Task: estimate the RPBE//rev-vdW-DF2 result for an adlayer of vtms on Al/Cu-terminated θ-CuAl2(101) (1.88 nm² cell, vtms: vinyltrimethylsilane, SiC5H12) (remark: not checked against measurements; the surface itself rearranges; a forced packing, past saturation).
Answer: E_ads per adsorbate at 3.7 nm⁻² (average, negative = bound) 1.38 eV and E_ads per adsorbate at 4.3 nm⁻² (average, negative = bound) 2.00 eV

Task: estimate the RPBE//rev-vdW-DF2 result for an adlayer of CH₃ on Al/Cu-terminated η2-CuAl(001) (axes b < c < a) (1.23 nm² of surface per periodic cell) (remark: not checked against measurements).
Answer: E_ads per adsorbate at 0.8 nm⁻² (average, negative = bound) -2.09 eV, E_ads per adsorbate at 4.1 nm⁻² (average, negative = bound) -2.00 eV, E_ads per adsorbate at 5.7 nm⁻² (average, negative = bound) -1.85 eV, E_ads per adsorbate at 8.1 nm⁻² (average, negative = bound) -1.66 eV and E_ads per adsorbate at 8.9 nm⁻² (average, negative = bound) -1.44 eV

Task: estimate the rev-vdW-DF2 result for a CH₃ adlayer on Al-terminated D0₂₃ ZrAl₃(110) (1.47 nm² of surface per periodic cell) (remark: not checked against measurements; the surface itself rearranges; at best metastable in rev-vdW-DF2).
Answer: E_ads per adsorbate at 10.9 nm⁻² (average, negative = bound) -1.79 eV

Q: What does r2SCAN+rVV10//rev-vdW-DF2 give for an adsorbed layer of AlCl on Al-terminated Ni₂Al₃(10-11) (1.21 nm² of surface per periodic cell) (remark: not checked against measurements; lies above a mixture of thinner and denser layers in rev-vdW-DF2)?
A: The E_ads per adsorbate at 4.1 nm⁻² (average, negative = bound) is -2.50 eV.